{"formula": "beta-InSe", "sg": "P63/mmc", "case": "Ta substituting for Se, 1 in 16", "xc": "DFT-PBEsol", "remark": "doubtful: the moment doesn't fit the electron count, so bands are partly filled on this k-mesh", "M_tot per cell [μB]": 0.808, "highest spin moment of any atom [μB]": 0.342}
{"formula": "layered perovskite Rb₂NiF₄", "case": "neutral Rb vacancy, periodic cell with 28 atoms", "xc": "hybrid DFT (HSE06)", "M_tot per cell [μB]": 1}
{"formula": "Cu₂CdSiS₄", "sg": "Pmn2₁, #31", "case": "Cd-site Gd, 1 out of 4", "xc": "DFT-PBEsol", "remark": "doubtful", "M_tot per cell [μB]": 7.137, "highest spin moment of any atom [μB]": 6.729}
{"formula": "kesterite Cu2ZnGeS4", "sg": "I-4", "case": "Mn substituting for Cu (site 1 of 2), 1 in 8", "xc": "DFT-PBEsol", "remark": "doubtful", "M_tot per cell [μB]": 4.074, "highest spin moment of any atom [μB]": 3.608}
{"formula": "Al₆BP₇", "sg": "R3m, #160", "case": "P-site Se (site 4 of 7), 1 out of 21", "xc": "DFT (LDA)", "remark": "doubtful", "M_tot per cell [μB]": 0.001, "highest spin moment of any atom [μB]": 0.000}
{"formula": "Ba₂SrNBi", "sg": "P2/m, #10", "case": "Bi-site Ge, 1 out of 6", "xc": "DFT (r2SCAN)", "remark": "doubtful", "M_tot per cell [μB]": 0.250, "highest spin moment of any atom [μB]": 0.051}
{"formula": "ordered KTa₀.₅Nb₀.₅O₃", "sg": "Cm, #8", "case": "neutral K vacancy (site 1 of 2), periodic cell with 30 atoms", "xc": "DSH", "remark": "doubtful", "M_tot per cell [μB]": 1}
{"formula": "Ga₃NPAs", "sg": "P3m1, #156", "case": "neutral P vacancy (site 1 of 2), periodic cell with 48 atoms", "xc": "DFT-PBEsol", "remark": "doubtful", "M_tot per cell [μB]": 0.333, "highest spin moment of any atom [μB]": 0.031}